Y2CoRhGa4 in Amm2, orthorhombic by r²SCAN => mean Bader charge on yttrium atoms 1.66 e, mean Bader charge on cobalt atoms -0.72 e, mean Bader charge on rhodium atoms -1.31 e, mean Bader charge on gallium atoms -0.32 e
CaLa11 in P6/mmm, hexagonal by r²SCAN => mean Bader charge on calcium atoms 1.12 e, mean Bader charge on lanthanum atoms -0.10 e
IrB in P4/nmm, tetragonal by r²SCAN => mean Bader charge on iridium atoms -0.42 e, mean Bader charge on boron atoms 0.42 e
C7H6ClNO3S in P21/c, monoclinic by r2SCAN+rVV10 => mean Bader charge on carbon atoms 0.01 e, mean Bader charge on hydrogen atoms 0.13 e, mean Bader charge on oxygen atoms -0.78 e, mean Bader charge on nitrogen atoms 0.35 e, mean Bader charge on sulfur atoms 1.41 e, mean Bader charge on chlorine atoms -0.24 e
VCrC2 in R-3m, rhombohedral by r²SCAN => mean Bader charge on vanadium atoms 1.65 e, mean Bader charge on chromium atoms 1.40 e, mean Bader charge on carbon atoms -1.52 e
SrZn2F7 in Cmmm by r²SCAN => mean Bader charge on strontium atoms 1.76 e, mean Bader charge on zinc atoms 1.64 e, mean Bader charge on fluorine atoms -0.72 e
La2ScAlO in P4/mmm by r²SCAN => mean Bader charge on lanthanum atoms 1.06 e, mean Bader charge on scandium atoms 1.10 e, mean Bader charge on aluminum atoms -1.71 e, mean Bader charge on oxygen atoms -1.51 e
ErNiAl2 in Cmcm by r²SCAN => mean Bader charge on erbium atoms 1.48 e, mean Bader charge on nickel atoms -3.14 e, mean Bader charge on aluminum atoms 0.83 e
Sr14Sn3P12 in R3, rhombohedral by r2SCAN+rVV10 => mean Bader charge on strontium atoms 1.41 e, mean Bader charge on tin atoms 0.47 e, mean Bader charge on phosphorus atoms -1.76 e
Y3Ru2Ga4 in C2/m, monoclinic by r²SCAN => mean Bader charge on yttrium atoms 1.66 e, mean Bader charge on ruthenium atoms -1.18 e, mean Bader charge on gallium atoms -0.65 e
Li2CaGeCl6 in C2/c, monoclinic by r2SCAN+rVV10 => mean Bader charge on lithium atoms 0.90 e, mean Bader charge on calcium atoms 1.60 e, mean Bader charge on germanium atoms 1.20 e, mean Bader charge on chlorine atoms -0.77 e
Ba2ZnTaO6 in Fm-3m, cubic by r²SCAN => mean Bader charge on barium atoms 1.60 e, mean Bader charge on zinc atoms 1.44 e, mean Bader charge on tantalum atoms 2.92 e, mean Bader charge on oxygen atoms -1.26 e
AmAsO4 in I41/a, tetragonal by r²SCAN => mean Bader charge on americium atoms 2.24 e, mean Bader charge on arsenic atoms 2.85 e, mean Bader charge on oxygen atoms -1.27 e
Sc5ZrCu4 in P4/mmm by r²SCAN => mean Bader charge on scandium atoms 1.40 e, mean Bader charge on zirconium atoms -0.86 e, mean Bader charge on copper atoms -1.54 e
CaNiPd in Imma, orthorhombic by r²SCAN => mean Bader charge on calcium atoms 1.32 e, mean Bader charge on nickel atoms -0.42 e, mean Bader charge on palladium atoms -0.90 e
RbCo2As2 in I4/mmm, tetragonal by r²SCAN => mean Bader charge on rubidium atoms 0.76 e, mean Bader charge on cobalt atoms 0.12 e, mean Bader charge on arsenic atoms -0.50 e
Zr2Pt9Al in P4/mmm, tetragonal by r²SCAN => mean Bader charge on zirconium atoms 1.96 e, mean Bader charge on platinum atoms -0.67 e, mean Bader charge on aluminum atoms 2.08 e
Pd8SiP2 in C2/m, monoclinic by r²SCAN => mean Bader charge on palladium atoms -0.12 e, mean Bader charge on silicon atoms 0.83 e, mean Bader charge on phosphorus atoms 0.05 e
Sc3AuC in P-6 by r²SCAN => mean Bader charge on scandium atoms 1.53 e, mean Bader charge on gold atoms -2.89 e, mean Bader charge on carbon atoms -1.71 e
millerite (NiS) in R3m, rhombohedral by r²SCAN => mean Bader charge on nickel atoms 0.60 e, mean Bader charge on sulfur atoms -0.60 e
Tl2Po3 in C2/c by r2SCAN+rVV10 => mean Bader charge on thallium atoms 0.37 e, mean Bader charge on polonium atoms -0.25 e
CaAg2Au in P21/c, monoclinic by r²SCAN => mean Bader charge on calcium atoms 1.43 e, mean Bader charge on silver atoms -0.28 e, mean Bader charge on gold atoms -0.86 e
C11H11ClN2O4 in P21, monoclinic by r2SCAN+rVV10 => mean Bader charge on carbon atoms 0.46 e, mean Bader charge on hydrogen atoms 0.23 e, mean Bader charge on oxygen atoms -1.18 e, mean Bader charge on nitrogen atoms -1.33 e, mean Bader charge on chlorine atoms -0.24 e
Sr2Co2O5 in P1, triclinic by r2SCAN+U => mean Bader charge on strontium atoms 1.61 e, mean Bader charge on cobalt atoms 1.58 e, mean Bader charge on oxygen atoms -1.27 e